When a Ba–N defect pair (Ba_Hf–N_O) in baddeleyite-type HfO2 (charge +2, spin 1/2, on the O site with 3 Hf at a mean 2.08 Å, about C1 symmetry, nucleus: O with 3 Hf at 2.10 to 2.16 Å, 2.65 Å from the atom with the most spin) is calculated with r2SCAN on HSE06 geometries, the ¹⁷O NQCC is 1.04 MHz and the Voronoi atomic spin population ρ is 0.018 electrons.